CH₃NH₂ adsorbed at the Ru/Si-terminated (110) face of CsCl-type RuSi by RPBE//rev-vdW-DF2 (remark: the same calculation in rev-vdW-DF2 missed its lab check) → surface binding energy of the adsorbate, Eb (negative if bound) -0.50 eV, formation energy E_f with respect to gaseous CH₄, NH₃ and H₂ 0.66 eV